DFT results

NiSeS, N substituting for S in a sheet, 25% N
functional: DFT (r2SCAN)
remark: doubtful
work function: 5.27 eV

orthorhombic intermetallic Y₆RhZn₅(010) slab (Cmmm), 7.4 Å film
functional: HISS
work function: 3.57 eV

tetragonal praseodymium oxytelluride(100) slab (I4/mmm), 7.9 Å film
functional: DFT-PBEsol
work function: 2.75 eV

intermetallic Co₂PtNi₂, slab cut parallel to the (110) plane, about 7 Å thick (on the ordered crystal's own axes), with Al for the outermost Pt
functional: DFT-PBEsol
work function: 4.81 eV

intermetallic ScNi, slab cut parallel to the (110) plane, about 9 Å thick, with Cu for the outermost Ni
functional: hybrid DFT (HSE06)
work function: 3.41 eV

tetragonal intermetallic CaLaZn(110) slab (I4mm), 5.1 Å film
functional: hybrid DFT (HSE06)
work function: 2.98 eV

ScIrAl2, (001) film, about 14 Å thick (on the ordered crystal's own axes)
functional: DFT-PBEsol
work function: 4.04 eV

tetragonal intermetallic YCu₄Zn₂(100) slab (I4/mmm), 6.4 Å film
functional: DFT-PBEsol
work function: 4.27 eV

trigonal strontium magnesium gold germanide SrMgAu₂Ge₂(112̄0) slab (P3̄m1), 6.6 Å film
functional: DFT (LDA)
work function: 3.80 eV

tetragonal titanium palladium sulfide Ti₄PdS₈(001) slab (I4̄m2), 9.9 Å film
functional: TM
remark: doubtful
work function: 5.35 eV

tetragonal intermetallic NbRu₂Fe(110) slab (P4/mmm), 4.4 Å film
functional: hybrid DFT (HSE06)
remark: doubtful
work function: 4.38 eV

tetragonal intermetallic PdNi₄(110) slab (I4/m), 12.0 Å film
functional: HSE03
work function: 4.12 eV

orthorhombic intermetallic YScAg₄(100) slab (Cmmm), 7.6 Å film
functional: DFT-PBEsol
work function: 3.83 eV

tetragonal intermetallic Zr₂TiCu(110) slab (P4/mmm), 10.8 Å film
functional: DFT-PBEsol
work function: 3.91 eV

orthorhombic intermetallic Hf₃TiIn(001) slab (Cmcm), 8.7 Å film
functional: HISS
work function: 4.04 eV

rhombohedral intermetallic PtAu₈Ag₆(101̄1) slab (R3̄), 11.7 Å film
functional: DFT (r2SCAN)
work function: 4.52 eV

intermetallic Au₂In₃, slab cut parallel to the (0001) plane, about 13 Å thick
functional: DFT (r2SCAN)
work function: 3.86 eV

tetragonal intermetallic Ca₃Mg₂Ag(110) slab (P4/mmm), 5.2 Å film
functional: DFT (LDA)
remark: doubtful
work function: 2.05 eV

tetragonal intermetallic CaZnGa₃(100) slab (I4̄m2), 4.2 Å film
functional: hybrid DFT (HSE06)
work function: 3.74 eV

tetragonal intermetallic VMoRu(100) slab (P4/nmm), 7.5 Å film
functional: DFT-PBEsol
work function: 3.99 eV

hexagonal intermetallic Zr₂PdAl₃(101̄0) slab (P6₃/mmc), 4.6 Å film
functional: hybrid DFT (HSE06)
work function: 3.80 eV

LaRh2Si2N (I4/mmm), (100) surface, 6.0 Å film
functional: r²SCAN+SOC
work function: 3.88 eV

NiAs-type cobalt(II) sulfide(101̄0) slab, 5.7 Å film
functional: DFT (LDA)
work function: 5.51 eV
experiment: CoS (P63/mmc): work function 4.21 eV (powder, UPS)

intermetallic MgZrZn₂, slab cut parallel to the (110) plane, about 12 Å thick, with Li for the outermost Mg
functional: DFT-PBEsol
work function: 4.24 eV